Computed values

compound; space group; method; remark; energy of mixing ΔE_mix (reference states: HfO2 and SiO2, both in space group P42/mnm) [meV per atom]
tetragonal HfO4Si; I41md; PBEsol; doubtful: the cell and its end members may not have kept one structure; 158.8